transition-state theory on r2SCAN+rVV10 predicts that the reaction O-H* + MoCl5 → O-MoCl4* + HCl at a full inhibitor layer of bis(dimethylamino)dimethylsilane (bound by SiMe2(NMe2)2 + H* → SiC4H12N* + C2H7N; 0.7 per nm²) on methyl-functionalized amorphous SiO2 (model of SiOCH) with 2.8 Si-CH3/nm² and 1.4 OH/nm² (1.45 nm² cell, gas at 10 Pa) (remark: not checked against measurements; its electronic state is in doubt; one patch of a glass that a learned potential made; the slab may have a lower form; with estimated vibrations) has a lg(k_rev/s⁻¹), T = 400 °C of 4.8 and a log10 of the reaction probability per impingement at T = 400 °C of -16.2.
RPBE//rev-vdW-DF2 gives surface-bound CHNC on IrSi (011) in the b < a < c axis setting, Si-terminated (remark: the same calculation in rev-vdW-DF2 missed its lab check) a formation energy referenced to gas-phase CH4, NH3 and H2 of 4.56 eV.
PBEsol on HSE06 geometries predicts that an O vacancy (charge +2; 4.6 Å into the amorphous SiO2 from the interface; nearest its centre are Si at 2.3 Å, O at 2.4 Å and O at 2.5 Å) in a stack of o-Hf0.5Zr0.5O2(100)/a-SiO2 heterostructure (remark: atoms' shifts narrowly missed their lab check; one small model of the interface; the alloy is an ordered stand-in; atoms move off their sites) has a defect-induced initial-state Si 2p core-level shift for one atom 2.9 Å from the defect center of 1.52 eV, a defect-induced initial-state O 1s core-level shift for one atom 3.2 Å from the defect center of 0.98 eV, a defect-induced initial-state Si 2p core-level shift for one atom 3.3 Å from the defect center of 0.41 eV, a defect-induced initial-state O 1s core-level shift for one atom 3.5 Å from the defect center of 0.32 eV, a defect-induced initial-state Si 2p core-level shift for one atom 3.6 Å from the defect center of 0.75 eV and a change in O 1s binding energy on introducing the defect (initial-state model, single atom, lower in value of 2 kinds of site 3.7 Å from the defect centre) of 0.21 eV.
ωB97M-V//ωB97X-D3(BJ) predicts that gaseous Al(O2CH)2 (name: bis(formato)aluminium) has a weight of Al-centered 3s orbitals in the rearranged anion's excess-electron orbital of 58 %, a weight of Al-centered 3p orbitals in the rearranged anion's excess-electron orbital of 23 %, a weight of O-centered 2p orbitals in the rearranged anion's excess-electron orbital of 11 %, an added-electron MO fraction not in occupied free-atom subshells, rearranged anion of 4 % and a spatial extent (rms radius) of the excess-electron orbital in the anion at its rearranged geometry of 1.9 Å.
ωB97M-V/C-PCM//B3LYP-D4 with no outer waters gives [Ru(H2O)6]²⁺ + C3H3N2⁻ = [Ru(C3H4N2)(OH)(H2O)4]⁺ + H2O (aqueous) (ligand, in any protonation state: pyrazole) (remark: the same calculation in ωB97M-V/SMD missed its lab check) a log10 of the association constant at 25 °C of 20.4.
RPBE predicts that B migration by the interstitial mechanism in W [Im-3m] (path: the lowest for long-range travel) has a diffusion energy barrier of 1.59 eV.
CCSD(T)//ωB97X-D3(BJ) predicts that the gas-phase dissociative ionization e⁻ + Hacnac → CH3NHC(CH)CH3 + CH3CO⁺ + 2 e⁻ (parent molecule: 4-methylamino-3-penten-2-one) has a minimum energy thermochemically required for the reaction at 0 K of 11.49 eV.
HSE06 on r2SCAN geometries gives an O atom (bonded to 3 Ga; 2.90 Å from the defect) at an O vacancy holding one H (charge +1; as H on metal; the missing O was bonded to 3 Ga; nearest metals Ga at 1.9 Å, Ga at 2.2 Å, Ga at 2.3 Å, Ga at 3.3 Å and Ga at 3.7 Å) in glassy Ga2O3 (remark: such values missed their lab check; a learned potential made the glass) a ¹⁷O quadrupolar coupling constant C_Q of 5.04 MHz.
rev-vdW-DF2 gives a 4-atom Cu cluster on bare Si(100), with buckled dimers (p(2×2)) (lowest form found, unreacted with the surface) (remark: the same calculation in r2SCAN+rVV10 missed its lab check) an Eb = [n E_adatom/slab − E_cluster/slab − (n − 1) E_slab]/n of 0.27 eV, an energy per atom relative to the bulk metal of 0.46 eV, a binding energy per atom relative to free atoms (positive = bound) of 3.14 eV and a fragmentation energy, N → 2 + 2 atoms, both fragments adsorbed of 0.56 eV.
DFT (LDA) predicts that Gd-doped tetragonal (P42/nmc) Hf0.5Zr0.5O2 with Gd on 12.5% of cation sites and compensating vacancies on 3.12% of O sites (clamped to the polar phase's (111) plane at 0% biaxial strain, in its own lowest orientation, one quasi-random Hf14Zr14Gd4O62 cell) (remark: not checked against measurements; the tetragonal cell is distorted, and is tetragonal only on average; nearer to cubic than to tetragonal; 4f levels left out) has a computed E_gap (counting any defect levels) of 3.94 eV.
r2SCAN-D4//ωB97X-D3(BJ) predicts that gaseous PbI2 (name: lead diiodide) (remark: not checked against measurements) has an IE_v of 8.70 eV, an ionization energy (adiabatic, cation rearranged) of 8.53 eV and an adiabatic electron affinity of 1.99 eV.
transition-state theory on r2SCAN+rVV10 with PBEsol's prefactor predicts that a single Ru adatom on Cu(100) with Ti in a quarter of its top layer (remark: not checked against measurements; the adatom is metastable, as it's lower once it enters or rearranges the surface; the program warned about an electronic state; the added element's arrangement is assumed) has a per-path rate constant for hopping in the lowest-barrier direction at 25 °C of 3.2e-08 s⁻¹, a per-path rate constant for hopping in the lowest-barrier direction at 100 °C of 0.00041 s⁻¹, a per-path rate constant for hopping in the lowest-barrier direction at 250 °C of 20 s⁻¹ and a per-path rate constant for hopping in the lowest-barrier direction at 400 °C of 7900 s⁻¹.
r2SCAN+rVV10//rev-vdW-DF2 predicts that CF2* → CF* + F* on Ru(0001) already carrying 3.9 × 10¹⁴ C adatoms/cm² (1.02 nm² cell) (remark: not checked against measurements; the search may have missed a lower arrangement of the layer) has an energy of reaction with all species adsorbed separately of -0.67 eV.
DFT (r2SCAN) predicts that an O atom (bonded to 1 In, 1 Ga and 2 Zn; 3.24 Å from the defect) at interstitial H (charge +1; as a hydroxyl; nearest metals Zn at 2.3 Å, Ga at 2.4 Å, Ga at 2.7 Å, Zn at 2.8 Å and Zn at 3.2 Å) in a-In–Ga–Zn–O with cation ratio In:Ga:Zn = 1:1:4 (remark: such values missed their lab check; a learned potential made the glass; includes a lasting rearrangement of the glass) has a ¹⁷O quadrupolar coupling constant C_Q of 2.21 MHz and an EFG asymmetry parameter η of 0.14.
DD-RSH-CAM gives La replacing Zr (LaZr) in orthorhombic HfZrO4 (hafnium zirconate) [#65] (remark: a lower state may be missing; a further charge may be stable; this method missed its lab check) a minimum stable charge state of -1 e.
DFT (r2SCAN) predicts that a Ti–vacancy defect pair (TiSi–VC) in 4H-carborundum [#186] (on the hexagonal site of C and the quasi-cubic site of Si, net spin 1 μB at charge +1 and 0 μB at charge 0) (remark: the spin is unsure; a lower electronic state was found; such barriers missed their lab check, and real ones can be far lower) has a Marcus electron-capture barrier, q = +1 of 0.84 eV, a classical barrier for hole capture at charge state 0 (configuration-coordinate diagram) of 0.23 eV and a hole capture barrier from Marcus theory (initial charge state 0) of 0.21 eV.
a collision-limit estimate on r2SCAN-D4//PBE0-D3(BJ) predicts that the gas-phase reaction Zr(MeCp)I3 → Zr(MeCp)I2 + I (remark: not checked against measurements) has a log10 of an upper bound on the high-pressure rate constant in s⁻¹ at 200 °C of -16.8, a log10 of an upper bound on the high-pressure rate constant in s⁻¹ at 300 °C of -10.8 and a log10 of an upper bound on the high-pressure rate constant in s⁻¹ at 400 °C of -6.6.
DFT (r2SCAN) gives an In atom (bonded to 5 O at 2.07 to 2.38 Å) in indium zinc oxide (amorphous, 5 In per 1 Zn) (defect-free, quenched sample 1) (remark: such values missed their lab check, which had only other elements; a learned potential made the glass) a ¹¹⁵In NMR quadrupolar coupling parameter C_Q of -231 MHz and an EFG asymmetry parameter η of 0.61.
rev-vdW-DF2//r2SCAN+rVV10 gives the reaction O(surface) + Cl2(g) → 2 Cl(surface) + 1/2 O2(g) on m-HfO2(-111), clean before modification, with 6.9 O nm⁻² converted to 2 Cl each (1.31 nm² cell) (remark: not checked against measurements; a rebuilt layer, which a real surface needn't reach) a ΔEr averaged over coverage from 0 to this value of 0.03 eV.
optB88-vdW//PBE0-D3(BJ) gives the gas-phase reaction CH3CCCCH → CH2CCCCH + H an enthalpy change for the reaction at 298 K of 343.2 kJ/mol.
r2SCAN+rVV10//rev-vdW-DF2 gives the reaction Ru(OH)* + H* → Ru* + H2O* on Ru/Si-terminated CsCl-type RuSi(110) (remark: the same calculation in rev-vdW-DF2 missed its lab check; the saddle is only one stage's, and another may be higher; DFT didn't follow the whole path) a barrier height from the separately adsorbed reactants of 1.11 eV.
hybrid DFT (HSE06) predicts that interstitial carbon near the interfaces of SiO2 on the polar basal faces of 4H-SiC (0.5 Å into the 4H-SiC from interface 1, the Si face, (0001), of 4H-SiC against SiO2, bonded to 2 C + 1 Si at charge +2, bonded to 1 C + 3 Si at charge -2) (remark: one site in one model) has a net spin moment of the cell at charge +2 of 0.00 μ_B, a length of the shortest bond formed by the C atom, with C, in the +2 charge state of 1.47 Å and an IAO atomic charge of C for the defect in charge state +2 of -0.10 e.
DFT (r2SCAN) gives Ag on a lattice site (AgGe) in diamond-cubic germanium [#227] (net spin 1 μB at charge 0 and 2 μB at charge -1) (remark: the spin is unsure; depends on the cell's size; such values missed their lab check) a relaxation energy in charge state 0, from the equilibrium geometry of charge state -1 of 0.02 eV, a Huang–Rhys factor in charge state 0, starting from the geometry of charge state -1 of 2.8, an effective phonon energy ħΩ in charge state 0, along the 0/-1 configuration coordinate of 9 meV, a relaxation energy in charge state -1, from the equilibrium geometry of charge state 0 of 0.04 eV, a Huang–Rhys factor in charge state -1, starting from the geometry of charge state 0 of 4.3 and an effective phonon energy ħΩ in charge state -1, along the 0/-1 configuration coordinate of 8 meV.
DFT (r2SCAN) predicts that Al+W co-substituted ZrO2 with the tetragonal P42/nmc structure (cation-site fractions: 12.5% Al, 6.25% W) (stress-free, one quasi-random Zr26Al4W2O64 cell) (remark: not checked against measurements; the tetragonal cell is distorted, and is tetragonal only on average) has an average high-frequency dielectric constant ε∞ of 4.90.
r2SCAN molecular dynamics gives the recoil ejection of O from the surface of bare amorphous InGaZnO4 (kick along the outward normal to the O atom, which has 1 O-In and 1 O-Ga bonds to the surface and is outermost, 1.16 nm² cell at 0 K) (remark: not checked against measurements; a learned potential made the glass) a minimum recoil kinetic energy needed to escape the surface of 5.86 eV and a threshold recoil energy normalized to the frozen-atom removal energy of 1.05.
r2SCAN + defect scattering theory gives Be on a lattice site (BeNb) in cubic Nb (columbium) [#229] a residual resistivity per atomic percent in the dilute limit of 4.54 μΩ cm per at.%.
DFT-PBEsol predicts that wurtzite GaN with Mg on 4.17% of the cation sites and Zr on 4.17% of the cation sites (stress-free, one quasi-random Ga44Mg2Zr2N48 cell, uniform polarization reversal through the layered hexagonal structure) (remark: not checked against measurements) has a ΔEsw (switching barrier) of 393.5 meV per formula unit, a reaction energy of polarization switching, E_final − E_initial, without dopant rearrangement of 0.9 meV per formula unit and a half the switched polarization along c of 130.5 μC/cm².
r2SCAN (VASP) predicts that Al on In's site at the intrinsic stacking fault on (111) in cubic InP (indium monophosphide) [#216] (charge 0) has a Bader charge of Al at the site nearest the fault plane of 2.1 e, a d_min(Al–P) at the site closest to the fault plane of 2.406 Å, an off-site shift Δr(Al) at the site closest to the fault of 0.00 Å, a Bader charge of Al far from the fault of 2.1 e, a shortest nearest-neighbour distance d(Al–P) at a site remote from the fault of 2.404 Å and an Al off-site displacement (far from the fault plane) of 0.00 Å.
RPBE//r2SCAN+rVV10 gives the etch reaction AlF3(s) + NH3(g) → AlF2(NH2)(g) + HF(g) of AlF3 in its bulk form [R-3c] (remark: only r2SCAN+rVV10 has a lab check's verdict) an energy change of the overall reaction per etched atom of 2.66 eV.
DFT (r2SCAN) predicts that yttrium-doped Hf0.5Zr0.5O2 in the polar Pca2_1 phase, Y on 6.25% of cation sites with compensating V_O on 1.56% of O sites ((111) film at -2% biaxial strain, one quasi-random Hf15Zr15Y2O63 cell, uniform polarization reversal with oxygen crossing the cation planes, through Pbcm) (remark: not checked against measurements) has a ΔEsw (switching barrier) of 146.0 meV per formula unit, a reaction energy of polarization switching, E_final − E_initial, without dopant rearrangement of 9.9 meV per formula unit and a half the switched polarization along c of 66.6 μC/cm².
RPA+rSE@PBEsol//r2SCAN+rVV10 gives BCl3 bound to hydroxylated α-Al2O3(0001), areal density of bridging OH 15.3/nm² (coverage 0.73 per nm², intact) (remark: not checked against measurements; a bond of the surface opens) an E_ads (negative for stable adsorption) of -1.35 eV.
scalar-relativistic r2SCAN gives a free pair of neutral phosphorus and tungsten atoms (lowest electronic state found, spin-unrestricted) a spin-squared expectation value ⟨S²⟩ at 1.2 Å of 0.94, a spin-squared expectation value ⟨S²⟩ at 1.3 Å of 1.76, a spin-squared expectation value ⟨S²⟩ at 1.4 Å of 3.77, a spin-squared expectation value ⟨S²⟩ at 1.5 Å of 3.76, a spin-squared expectation value ⟨S²⟩ at 1.6 Å of 3.77 and a spin-squared expectation value ⟨S²⟩ at 1.8 Å of 3.79.